Simulation summary

| Compound | Symmetry | Case | Method | Remark | Result |
|---|---|---|---|---|---|
| Ta2RuPt | I4/mmm, tetragonal | - | MACE-MPA-0 (machine-learned potential) | - | lowest zone-centre optic mode frequency (negative when imaginary) 92.34 cm⁻¹ |
| YVGe | P4/nmm, tetragonal | - | MACE-MPA-0 (machine-learned potential) | - | elastic stiffness c44 5.49 GPa; isotropic Poisson ratio (VRH) 0.384 |
| ordered HgS0.25Te0.75 | R3m, rhombohedral | Cd dopant on a Hg site (site 4 of 4), 1 out of 16 | r2SCAN | - | substitution energy -0.84 eV |
| MgTl2MnF6 | Fm-3m | O substituting for F, 1 in 18 | SOGGA | - | total magnetization of the cell 14 Bohr magnetons; maximum site-projected spin moment 4.550 Bohr magnetons |
| Ru2CoNi2Al5 (110) surface | P4mm, tetragonal | thickness t = 8.3 Å | r2SCAN | - | mean NN distance 2.454 Å; z_max − z_min of the slab's atomic positions 6.353 Å; shortest interatomic distance d_min 2.341 Å |
| GeSe2 | C2/m, monoclinic | I dopant on a Se site, 1 out of 24 | r2SCAN | doubtful: the moment doesn't fit the electron count, so bands are partly filled on this k-mesh | total magnetization of the cell 0.750 Bohr magnetons; maximum site-projected spin moment 0.086 Bohr magnetons |
| LaPdSi (100) surface | I4_1md, tetragonal | thickness t = 8.5 Å | HSE06 | - | density of states within about 0.2 eV of the Fermi energy 0.403 states/eV per atom |
| ordered In0.6Al0.4P | C2/m, monoclinic | - | r2SCAN | - | heat of formation -0.19 eV/atom |
| Mg2Pd | I4/mcm, tetragonal | - | PBEsol | - | volume per atom 18.7 Å³/atom |
| ordered HfS1.75Te0.25 | Pm, monoclinic | Sb dopant on a Te site, 1 out of 4 | r2SCAN+D3(BJ) | - | substitution energy 1.64 eV |
| Hf4S4TeSe3 | - | free-standing 2D crystal | r2SCAN | - | E_vac − E_VBM 5.84 eV |
| Zr2Pd4ZnAl (10-10) surface | P-3m1, trigonal | thickness t = 7.4 Å | r2SCAN | - | γ_surf 2.03 J/m² |
| CoTeO3 | Pnma, orthorhombic | - | r2SCAN | not the ground state | isotropic shear modulus μ (Hill approximation) 53.23 GPa; Young's modulus (Voigt–Reuss–Hill average) 135.6 GPa; maximum site-projected spin moment 2.634 Bohr magnetons; isotropic Poisson ratio (VRH) 0.273; aggregate compressional wave velocity VP 5.132 km/s; aggregate shear-wave velocity VS 2.867 km/s |
| RbK3Ag2Sb2 | Pm, monoclinic | neutral K vacancy (site 3 of 3), relative to the pure elements, supercell of 32 atoms | HSE06 | doubtful: it includes the strain energy of another functional's geometry | ΔEf 1.81 eV |
| Sc3Pd2Cu (110) surface | P4/mmm, tetragonal | thickness t = 9.2 Å | r2SCAN | - | work function Φ 3.53 eV |
| Ti3FeN (110) surface | Cmcm, orthorhombic | thickness t = 8.6 Å | optPBE-vdW | - | density of states within about 0.2 eV of the Fermi energy 0.826 states/eV per atom |
| Fe2Sn13 | P-1 | (100) surface, 13.6 Å film | r2SCAN | - | work function Φ 4.28 eV |
| MoPt2Cu | P4/mmm, tetragonal | W dopant on a Mo site, 1 out of 8 | r2SCAN+SOC | - | density of states within about 0.4 eV of the Fermi energy 0.548 states/eV per atom |
| CaUO4 | R-3m | - | r2SCAN | doubtful | conduction-band effective mass 3.56 m_0 |
| Mn3CuIn4 | I4/mmm, tetragonal | - | r2SCAN | not the ground state; doubtful | incompressibility 56 GPa |
| SrPbZn2O2S2 | P3m1, trigonal | free-standing 2D crystal, layer count 1 | rev-vdW-DF2 | - | conduction-band effective mass 0.73 m_0 |
| Ca4Sb2S | I-42d | neutral Ca vacancy, 28-atom cell | MS1 | doubtful | total magnetization of the cell 0.136 Bohr magnetons; maximum site-projected spin moment 0.071 Bohr magnetons |
| Sr3Pt | P312, trigonal | Y dopant on a Sr site, 1 out of 18 | SevenNet-0 (machine-learned potential) | - | substitution energy 0.47 eV |
| KZnSb | P-6m2 | Li substituting for Zn, 1 in 8 | HSE12s | doubtful | calculated largest energy gap near the Fermi level 1.087 eV; total magnetization of the cell 0.000 Bohr magnetons; maximum site-projected spin moment 0.000 Bohr magnetons |
| Mg3La2YZn6In3 | F222, orthorhombic | - | PBEsol | - | density of states within about 0.4 eV of the Fermi energy 0.536 states/eV per atom; mixing energy relative to MgLaZn2In and MgYZn2In in the F222 structure 2.046 meV/atom |
| Ni5AlSe2 | I4/mmm | sheet, 2 layers | r2SCAN+rVV10 | - | work function Φ 4.95 eV |
| Ba2N2At (010) surface | C2/c, monoclinic | thickness t = 6.6 Å | PBEsol | - | work function Φ 2.22 eV |
| davemaoite (CaSiO3) | Pm-3m, cubic | Rh dopant on a Si site, 1 out of 8 | HSE06 | - | calculated largest energy gap near the Fermi level 2.445 eV; calculated electronic gap between occupied and empty levels 1.253 eV; total magnetization of the cell 1 Bohr magnetons; maximum site-projected spin moment 0.615 Bohr magnetons |
| NaLiPo | P4/nmm, tetragonal | Zn dopant on a Li site, 1 out of 8 | TM | - | calculated largest energy gap near the Fermi level 0.727 eV; calculated electronic gap between occupied and empty levels 0.000 eV |
| CuS2C2O6F6 | P-1 | sheet, 1 layer | r2SCAN+D3(BJ) | - | net spin moment 0.06 μB per atom |
| G-phase Ti6Ni7Al16 | - | Cd dopant on an Al site (12-fold site), 1 out of 16 | LDA | - | density of states within about 0.4 eV of the Fermi energy 0.464 states/eV per atom |
| AlBNP (11-20) surface | P3m1, trigonal | thickness t = 9.5 Å | HSE06 | - | E_vac − E_VBM 5.47 eV |